Computed values

W4S3Se2Te3 (Pm, no. 6), biaxial ε∥ = +1.5%, (001) plane; rev-vdW-DF2; cell volume per atom 23.2 A^3/atom
Cs4Si3Se3 (Fmm2, no. 42); PET-OMAD-S (machine-learned potential); cell volume per atom 36.0 A^3/atom